We ran DFT-r2SCAN on a freestanding 5.05 nm thick membrane with (110) surface orientation, made of rhodium aluminide [No. 221] (24 atomic layers thick, [001] transport direction, T = 300 K) (remark: not checked against measurements) and found that its width-normalized ballistic conductance is 30.6 G₀/nm, its ballistic electrical conductance divided by cross-section area is 0.470 ×10¹⁵ S/m², its Sharvin conductance per unit area relative to the bulk value is 1.00 and its conductivity relative to bulk at the same constant relaxation time is 0.874.

We ran HISS on an O-vacancy defect close to the Al2O3-on-InP(001) interface (InP termination: In) (0.1 Å into the amorphous Al2O3 from interface 1, the upper cation-terminated (001) face of InP against Al2O3, total charge 0, reaction: the O vacancy + H2 → 2 H on its cations) (remark: one path at one site in one model; the products have a lower arrangement; not checked against measurements) and found that its FS energy referenced to the separated reactants, neutral site and gas-phase H2 is 0.49 eV.

When the gas-phase dissociation W(CO)4(PMe3)⁺ → W(CO)4 + PMe3⁺ is calculated with ωB97M-V//ωB97X-D3(BJ) (remark: not checked against measurements; far from the other functionals), the dissociation energy (T = 0 K) is 2.98 eV.

We ran B2GP-PLYP-D3(BJ)//ωB97X-D3(BJ) on the gas-phase dissociative ionization e⁻ + La(NH2)(OEt)2 → La(NH2)(OEt)⁺ + OEt + 2 e⁻ (remark: not checked against measurements; a structure keeps a stray imaginary mode) and found that its E_th (thermochemical, 0 K) is 9.45 eV.

When an O atom (bonded to 1 In and 2 Ga at 1.82 to 2.10 Å) in amorphous phase of In-Ga-Zn-O with 2:1:3 cation stoichiometry (quenched, defect-free, sample ID 5) is calculated with HSE06 on r²SCAN geometries (remark: such values missed their lab check; a learned potential made the glass), the C_Q(¹⁷O) is 3.96 MHz.

We ran r²SCAN+rVV10 + transition-state theory with a kT/h prefactor on an N dangling bond (backed by three Ga) near the interface of SiO2 on the polar faces of GaN (0.8 Å into the GaN from interface 2, the N face, (000-1), of GaN against SiO2, total charge 0, reaction: N-H + H′2 → N-H′ + HH′) (remark: one path at one site in one model; not checked against measurements) and found that its lg(k_f/s⁻¹), ZPE-corrected, at 125 °C is -13.3, its lg(k_f/s⁻¹), ZPE-corrected, at 400 °C is -2.4, its log10 of the ZPE-corrected reverse rate constant in s⁻¹ at 125 °C is -13.3 and its log10 of the ZPE-corrected reverse rate constant in s⁻¹ at 400 °C is -2.3.

We ran LAK on r²SCAN geometries on a Ga atom (bonded to 5 O; to 4 O without the defect; 3.98 Å from the defect) at an O vacancy with one H 3.5 Å away (charge -1; as H on metal; the missing O was bonded to 1 In and 3 Zn; the metals nearest to the vacant site are In at 1.6 Å, In at 1.8 Å, Zn at 2.0 Å, Zn at 3.6 Å and In at 3.9 Å) in InGaZnO4 (amorphous, quench rate = 270 K/ps) (remark: such values missed their lab check; a learned potential made the glass; metals trap two of the electrons, and in HSE06 such forms are almost never as stable as charge +1; includes a lasting rearrangement of the glass; the sign means little, as η is near 1) and found that its ⁷¹Ga NMR quadrupolar coupling parameter C_Q is 19.9 MHz.

We ran r²SCAN + spin-orbit coupling on monoclinic cobalt monogermanide (remark: not checked against measurements) and found that its areal ballistic conductance for transport normal to the (001) plane is 0.430 ×10¹⁵ S/m², its areal ballistic conductance for transport normal to the (100) plane is 0.331 ×10¹⁵ S/m², its areal ballistic conductance for transport normal to the (010) plane is 0.943 ×10¹⁵ S/m², its areal ballistic conductance for transport normal to the (110) plane is 0.903 ×10¹⁵ S/m², its areal ballistic conductance for transport normal to the (101) plane is 0.416 ×10¹⁵ S/m² and its areal ballistic conductance for transport normal to the (011) plane is 0.832 ×10¹⁵ S/m².